First-principles data

r2SCAN run on Hf2GeAsS4(0001) surface (P-3m1) finished: surface energy = 0.0 J/m^2
r2SCAN run on La4GeS2 (Cmcm), (001) surface finished: surface energy = 0.8 J/m^2